First-principles data

few-layer WSe₂ with 4 layers stacked as AbA–CaC–AbA–BcB, stacking listed bottom to top, anions in uppercase by r²SCAN+rVV10 → lattice constant (fixed at the monolayer value) 3.303 Å, electrostatic potential difference (vacuum above minus vacuum below) -48.1 mV, out-of-plane dipole moment per unit area P_2D (positive upward) -0.426 pC/m
AbA CaC AcA CbC stacking polytype of 4-layer MoSe₂, stacking listed bottom to top, anions in uppercase by rev-vdW-DF2 (remark: not checked against measurements) → lattice constant (fixed at the monolayer value) 3.294 Å, layer-layer binding energy per vdW interface 22.72 meV/Å², electrostatic potential difference (vacuum above minus vacuum below) 0.0 mV, out-of-plane dipole moment per unit area P_2D (positive upward) 0.000 pC/m